{"formula": "diamond cubic silicon", "case": "F_i–Au_Si complex, charge +1, spin 1/2, about Cs symmetry, nucleus: Si with 4 Si at 2.34 to 2.35 Å, 3.72 Å from the atom with the most spin", "xc": "HSE06 hybrid DFT", "remark": "the isotropic part lacks core polarization", "weakest principal silicon-29 hyperfine coupling [MHz]": -32.0, "²⁹Si principal hyperfine coupling constant (intermediate in magnitude) [MHz]": -33.0, "silicon-29 hyperfine interaction along the principal axis of strongest coupling [MHz]": -53.9}